Calculated properties

Formula & Space group & Theory & Average atomic basin volume of carbon from Bader analysis [Å3] & Average atomic basin volume of hydrogen from Bader analysis [Å3] & Average atomic basin volume of oxygen from Bader analysis [Å3] & Average atomic basin volume of nitrogen from Bader analysis [Å3] \\
\hline
C13H12N4O4 & P21, no. 4 & r2SCAN+rVV10 & 9.6 & 5.8 & 16.1 & 11.0 \\